Crystal; System; Method; Remark; Result
gaseous Sc(SH)3; name: tris(sulfanyl)scandium; ωB97M-V//ωB97X-D3(BJ); -; "contribution of scandium 3d atomic orbitals to the molecular orbital holding the excess electron in the relaxed anion 60 %; contribution of scandium 4s atomic orbitals to the molecular orbital holding the excess electron in the relaxed anion 22 %; added-electron orbital character not attributable to occupied free-atom shells (geometry-optimized anion) 16 %; RMS radius of the excess-electron orbital in the relaxed anion 1.6 Å"
SiCl3I adsorbed on Si-terminated tetragonal MoSi2(112); -; rev-vdW-DF2; -; "length of the longest Cl-Si bond within the adsorbed species 2.05 Å; silicon–iodine bond length in the adsorbate 2.44 Å"
oxygen vacancy in amorphous In–Zn–O (In:Zn = 1:2); N = 156 atoms, sample 1, E_F − E_CBM = 0, with respect to ½O2; DFT-HSE06; "a learned potential made the glass; not checked against measurements"; E_f + E_m (lowest formation energy, long-range migration barrier), q = +2 2.95 eV
reaction TiF2(OH)(g) + e⁻ → TiF(OH)⁺(g) + F⁻(g) + e⁻; -; CCSD(T)//ωB97X-D3(BJ); not checked against measurements; thermochemical threshold E_th(0 K) 10.45 eV
the reaction CCN* → CN* + C* on Ir(111); -; RPBE//rev-vdW-DF2; not checked against measurements; ΔE_rxn (species adsorbed separately) 0.46 eV
surface reaction cyclo[C(CHCH)CHCHCHCH](ads) → cyclo[C(CHC)CHCHCHCH](ads) + H(ads) on Ni(111); -; rev-vdW-DF2; this method missed its lab check; E_a from the adsorbed reactant 0.58 eV
gaseous GaMe2(PH3)⁺; singlet, cation of: dimethyl(phosphine)gallium; ωB97X-D3(BJ); -; zero-point vibrational energy 2.711 eV
CF2 adsorbed on TiN(111), with a full layer of NH in the places of the next N; coverage 1.08 per nm², reacted: CHF2 (with H from the surface, on N); rev-vdW-DF2; "not checked against measurements; an idealized termination; other products may be lower"; adsorption energy of the reacted state relative to the gas-phase molecule (negative if exothermic) -3.17 eV
amorphous mixed oxide of indium, gallium and zinc in the atomic proportions 1:3:6; O atom (bonded to 2 Ga and 1 Zn at 1.84 to 1.94 Å), melt-quench model no. 3, without defects; LAK on r2SCAN geometries; "such values missed their lab check; a learned potential made the glass"; C_Q(¹⁷O) 5.19 MHz
cleavage of the Si–C bond in SiF3-CH3, a molecular model of low-k organosilicate glass, by the F⁻ ion in water; 1 further explicit water, etchant at 1 mol/L, associative path; PBE0-D3(BJ)/SMD//B3LYP-D4; "this method missed its lab check; with so few waters the separated reactants lie too high, so the etchant seems too reactive"; "largest free energy barrier at 25 °C measured from the reactants or any preceding minimum 126.1 kJ mol⁻¹; base-10 logarithm of the per-bond Eyring rate in s⁻¹ at 25 °C and an etchant concentration of 1 mol L⁻¹ -9.3"
amorphous In-Ga-Zn oxide (In:Ga:Zn = 1:1:4); "O atom (bonded to 1 Ga and 3 Zn; 3.60 Å from the defect) at interstitial H (charge -1; as a hydroxyl; nearest metals Zn at 2.4 Å, Zn at 2.5 Å, Ga at 2.5 Å, Ga at 2.8 Å and In at 3.2 Å)"; LAK on r2SCAN geometries; "such values missed their lab check; a learned potential made the glass; it may ionize in a larger cell; metals trap two of the electrons, and in HSE06 such forms are almost never as stable as charge +1; includes a lasting rearrangement of the glass"; C_Q(¹⁷O) -2.11 MHz
HF on Co(0001); -; r2SCAN+rVV10//rev-vdW-DF2; the same calculation in rev-vdW-DF2 missed its lab check on binding energies; "adsorption Gibbs free energy ΔG_ads(T, p) at T = 200 °C and p = 10 Pa, harmonic approximation 0.68 eV; adsorption Gibbs free energy ΔG_ads(T, p) at T = 300 °C and p = 10 Pa, harmonic approximation 0.85 eV; adsorption Gibbs free energy ΔG_ads(T, p) at T = 400 °C and p = 10 Pa, harmonic approximation 1.03 eV"
gaseous RuOF⁺; singlet, cation of: fluorooxoruthenium; ωB97X-D3(BJ); -; "ω_harm (mode 1 of 3, numbered by increasing wavenumber) 177 cm^-1; ω_harm (mode 2 of 3, numbered by increasing wavenumber) 785 cm^-1; ω_harm (mode 3 of 3, numbered by increasing wavenumber) 1232 cm^-1"
acetic acid attack in water that cleaves the In–O bond of an In(OH)2(H2O)-OIn(OH)2(H2O) cluster used to model In2O3; pathway with the entering group first bound to the metal, at 1 M etchant with 3 more explicit waters; ωB97M-V/SMD//B3LYP-D4; "this method missed its lab check; the metal has fewer neighbors than in many solids, so may react far more easily than its film; the metal may hold too few waters; ωB97M-V's barriers on metals are below measured ones; forms with a further bridge, which can be much lower, were left out"; "gas-phase electronic component of the free-energy barrier at 25 °C 37.4 kJ mol⁻¹; ΔΔG‡_solv (continuum model, 25 °C) 8.1 kJ mol⁻¹; ZPE part of the Gibbs barrier (25 °C) -1.4 kJ mol⁻¹; thermal enthalpy part of the Gibbs energy barrier at 25 °C -0.1 kJ mol⁻¹; −TΔ‡S (25 °C) -1.9 kJ mol⁻¹"
low quartz (SiO2); Si-site Pt, most stable geometry for each charge state; DFT-HSE06; "a doubtful state; the supercell may bias an open shell's anisotropy; depends on the cell's size; not checked against measurements"; "lowest principal value of the force dipole tensor at defect charge q = -1, Fermi level at the top of the valence band (positive when it dilates the crystal) -3.1 eV; P_2 (principal elastic dipole components ordered P_1 ≤ P_2 ≤ P_3, positive = expansive), q = -1, E_F = E_VBM 8.0 eV; largest eigenvalue of the defect force-dipole tensor at charge -1, with the Fermi level at the valence band edge (positive when the defect expands the lattice) 18.4 eV"
gas-phase ion-pair formation e⁻ + WCp(CO)2(NO) → WCp(CO)(NO)⁻ + CO⁺ + e⁻; -; ωB97M-V//ωB97X-D3(BJ); not checked against measurements; thermochemical threshold E_th(0 K) 15.10 eV